## CaRhPt (Imma, no. 74)
r²SCAN results
bare conduction-electron plasma energy Ep: 4.62 eV
smallest eigenvalue of the unscreened plasma frequency tensor: 4.48 eV
lowest plasmon frequency: 9.33 eV
plasmonic figure of merit −ε′/ε″ at 633 nm: 0.64
solar-weighted absorptance of an optically thick sample: 33 %
T_vis of a 10 nm film: 24 %

## Ca2LaMgN (P4/mmm, no. 123)
r2SCAN+rVV10 results
absorptive part of the interband relative permittivity at 0.5 eV: 35
absorptive part of the interband relative permittivity at 0.75 eV: 28
absorptive part of the interband relative permittivity at 1 eV: 18
absorptive part of the interband relative permittivity at 1.25 eV: 9.4
absorptive part of the interband relative permittivity at 1.5 eV: 6.5
absorptive part of the interband relative permittivity at 2 eV: 9.9

## InAsO3 (R3m, no. 160)
r²SCAN results
B0: 89 GPa

## Ac3GeSe2 (Immm, no. 71)
r2SCAN+rVV10 results
bare conduction-electron plasma energy Ep: 3.47 eV
smallest eigenvalue of the unscreened plasma frequency tensor: 3.35 eV
lowest plasmon frequency: 11.91 eV
solar-weighted absorptance of an optically thick sample: 67 %
T_vis of a 10 nm film: 58 %
hyperbolic window width: 0.00 eV

## BaNpO2(PO4)·H2O (P21/c)
r²SCAN results
effective hole mass parallel to b: 45 m₀

## CaNi4GeP2 (P4/mmm, no. 123)
r²SCAN results
modulus of elasticity in shear: 59.9 GPa
Young's modulus E: 157 GPa
Poisson's coefficient ν: 0.31
theoretical density: 6.18 g cm⁻³
bulk modulus (K): 139 GPa
universal elastic anisotropy (AU): 1.2

## SrLa2Mn2O7 (I4/mmm, no. 139)
r2SCAN+U results
remark: metallic, and in good metals electrons carry most of the heat
B/G ratio: 2.10
speed of longitudinal sound waves: 6.43 km/s
S-wave velocity VS: 3.47 km/s
average acoustic velocity: 3.87 km/s
Debye temperature: 490 K
lower limit of lattice thermal conductivity: 1.3 W m-1 K-1

## TlAgCeCl6 (P-31c, no. 163)
r2SCAN+rVV10 results
avg. Bader charge (Tl): 0.81 e
avg. Bader charge (Ag): 0.66 e
avg. Bader charge (Ce): 2.21 e
avg. Bader charge (Cl): -0.61 e